Within r²SCAN+rVV10, a surface In atom (bonded to 3 As, and to N of the adsorbate; 0.2 Å below the adsorbate-free surface's top heavy atom) beside the adsorbed product of the step NH3 → NH2* + H* (NH3 dissociates at a bond to H) on bare InAs (110) substrate (at a coverage of 0.64/nm²) (remark: the product may have lower forms) is found to have a shortest bond length In-As of 2.62 Å, a longest bond length In-As of 2.77 Å and a bond length In-N (to the adsorbate) of 2.07 Å.